Task: estimate the r²SCAN+rVV10, without spin-orbit coupling, at 300 K result for SrCa2Sb2 in P-3m1, #164.
Answer: m*_DOS,e 1.48 m_0 and valence-band DOS effective mass 0.94 m_0